Calculated properties

Calculations on Mn<sub>2</sub>SnO<sub>4</sub> (Cmmm) with AM05 yield a maximum atom-resolved spin moment of 4.371 μ_B.
With mTASK, we obtain for CuCd<sub>2</sub>As<sub>2</sub>O<sub>8</sub> (P-1) a maximum atom-resolved spin moment of 0.689 μ_B.
With mTASK, we obtain for Gd<sub>2</sub>Si<sub>2</sub>O<sub>7</sub> (C2/m) (-0.75% biaxial strain parallel to (100)) a maximum atom-resolved spin moment of 6.772 μ_B.
With MGGAC, we obtain for Fr<sub>2</sub>MnI<sub>6</sub> (Fm-3m) a maximum atom-resolved spin moment of 3.740 μ_B.
With DD-r2SCANH, we obtain for MnTe (I-4m2) a maximum atom-resolved spin moment of 4.600 μ_B. Measurements on MnTe (NiAs type, P63/mmc) find an ordered moment of 5 μB (for Mn).
With r2SCAN, we obtain for LuNiF6 (R-3) (remark: doubtful: the cell isn't fully relaxed) a maximum atom-resolved spin moment of 2.256 μ_B.
Calculations on MnGa<sub>2</sub>O<sub>4</sub> (I-4) with PBEsol (remark: doubtful: two programs disagree under PBEsol) yield a maximum atom-resolved spin moment of 4.090 μ_B. Measurements on MnGa2O4 (spinel, Fd-3m) find an ordered moment of 3.6 μB (for Mn, Mn2+ on tetrahedral A sites, neutron diffraction).
With optB88-vdW+U, we obtain for thortveitite-type Co<sub>2</sub>As<sub>2</sub>O<sub>7</sub> (P = 10 GPa) a maximum atom-resolved spin moment of 2.739 μ_B.
With TASK, we obtain for K2MoF5 (P4/mmm) (remark: not the ground state) a maximum atom-resolved spin moment of 2.676 μ_B.
Calculations on NiZrF<sub>6</sub> (Fm-3m) ((001) plane strained biaxially by +1.5%, remaining dimensions unchanged) with PBE0-1/3 yield a maximum atom-resolved spin moment of 1.844 μ_B, an energy relative to the unstrained structure of 5.122 meV per atom and a ⟨σ<sub>∥</sub>⟩ (tension positive) of 3.251 GPa.
With PBEsol+U, we obtain for Fe<sub>2</sub>As<sub>2</sub>O<sub>7</sub> (C2/m) a maximum atom-resolved spin moment of 3.802 μ_B.
Calculations on VInSbF<sub>6</sub> (P3) ((0001) plane strained biaxially by +2%, remaining dimensions unchanged) with HSE06 yield a maximum atom-resolved spin moment of 2.696 μ_B.
With PBEsol, we obtain for AgMn<sub>2</sub>InTe<sub>4</sub> (I-42m) a maximum atom-resolved spin moment of 4.093 μ_B.
With HSE06, we obtain for CaInFeF6 (P3m1) a maximum atom-resolved spin moment of 4.235 μ_B.
With LDA, we obtain for NaMoTl2F6 (Fm-3m) (+2% biaxial strain in the (111) plane, other dimensions held) a maximum atom-resolved spin moment of 2.524 μ_B.
Calculations on stranskiite (CuZn<sub>2</sub>As<sub>2</sub>O<sub>8</sub>) with rev-vdW-DF2+U yield a maximum atom-resolved spin moment of 0.703 μ_B.
Calculations on Ag2FeVS4 (Amm2) (on the lattice of Ag2FeSnS4) with HSE06 yield a maximum atom-resolved spin moment of 3.603 μ_B.
With HSEsol, we obtain for MnAlPb (Pnma) a maximum atom-resolved spin moment of 4.207 μ_B.
With PBEsol+SOC, we obtain for ordered Mg<sub>1.5</sub>Hg<sub>0.5</sub>MnS<sub>3</sub> (P3m1) (remark: not the ground state) a maximum atom-resolved spin moment of 4.331 μ_B and a magnitude of the largest atomic orbital magnetic moment of 0.002 μ_B.
Calculations on SrRuTeO6 (P312) (at 5 GPa) with r2SCAN yield a maximum atom-resolved spin moment of 1.287 μ_B.
Calculations on Hf2SnVO8 (Cmm2) with revPBE0 yield a maximum atom-resolved spin moment of 0.881 μ_B.
With r2SCAN+D3(BJ)-ATM, we obtain for Ca<sub>2</sub>VO<sub>4</sub> (Fd-3m) a maximum atom-resolved spin moment of 0.835 μ_B.
With rev-vdW-DF2, we obtain for Li<sub>2</sub>NiO<sub>2</sub> (R-3m) a maximum atom-resolved spin moment of 1.486 μ_B.
With HSE06, we obtain for Cd3MnSe4 (R3m) (remark: not the ground state) a maximum atom-resolved spin moment of 4.597 μ_B.